First-principles data

* K3Sc3PaS8 (space group R-3m): r²SCAN+rVV10 nearest-neighbour bond length d(Sc–S) 2.61 Å, nearest-neighbour bond length d(Pa–S) 2.71 Å, nearest-neighbour bond length d(K–S) 3.16 Å
* CsVS3 (space group No. 2): r²SCAN+rVV10 NN S–S separation 2.13 Å, nearest-neighbour bond length d(V–S) 2.20 Å, nearest-neighbour bond length d(Cs–S) 3.37 Å
* LiBa4Y2Cu5O14 (space group No. 42): r2SCAN nearest-neighbour bond length d(Cu–O) 1.82 Å, nearest-neighbour bond length d(Li–O) 2.00 Å, nearest-neighbour bond length d(Y–O) 2.35 Å, nearest-neighbour bond length d(Ba–O) 2.72 Å
* Fr2CuScCl6 (space group Fm-3m): r²SCAN+rVV10 nearest-neighbour bond length d(Sc–Cl) 2.51 Å, nearest-neighbour bond length d(Cu–Cl) 2.57 Å, nearest-neighbour bond length d(Fr–Cl) 3.59 Å